DFT results

When V3IrNi3Si5 (space group R3m) is calculated with v2-sregTM, the calculated Eg is 0.00 eV. We ran MACE-MPA-0 (machine-learned potential) on Y3CuO6 (space group P-1) and found that its ΔEf is -2.93 eV/atom. When C4Br2F6Te (space group C2/c) (at 6 GPa) is calculated with HSE06+D3, the volume is 14.3 Å³ per atom. We ran rMGGAC on WV3C2N2 (space group P-6m2) (remark: doubtful: the run may have ended in a false, metastable or unconverged electronic or spin state) and found that its DOS within ~0.2 eV of EF is 0.558 states/eV per atom, its spin polarization around the Fermi energy is -40.90 % and its largest atomic spin magnetic moment is 0.404 Bohr magnetons. We ran DFT-PBEsol on LiCuS (space group Pnma) and found that its hole effective mass (harmonic mean over directions) is 0.851 m_0. When TiSn3S7Se (space group R3m) is calculated with PET-MAD-S 1.6 (machine-learned potential), the elastic stiffness constant C44 is 26.93 GPa, the Poisson's ratio from the Hill-averaged bulk and shear moduli is 0.253, the longitudinal wave speed cL in a polycrystal is 4.442 km/s, the polycrystalline transverse sound velocity is 2.554 km/s and the elastic Debye temperature θD is 295.7 K. We ran DFT-r2SCAN on MoPdNi2Ge2 (space group P4mm) and found that its volume is 13.6 Å³ per atom. We ran DFT (LDA) on tiemannite (HgSe) and found that its energy per atom referenced to the P63/mmc structure is -110.6 meV/atom.